{"formula": "1T-PtSe2", "sg": "P-3m1", "case": "-3% uniaxial strain along [1-100]", "xc": "PBE+D3(BJ)", "unit cell dimension a [Å]": 3.698, "c lattice constant [Å]": 4.883, "density [g cm⁻³]": 9.945, "nearest-neighbor distance averaged over all atoms [Å]": 2.506, "minimum distance from Pt to its nearest neighbors [Å]": 2.506, "longest Pt bond length in the first coordination shell [Å]": 2.526, "experiment": "unstrained PtSe2 (CdI2 type, P-3m1): a = 3.732, c = 5.072 Å; unstrained PtSe2 (P-3m1): density = 9.53 g/cm³"}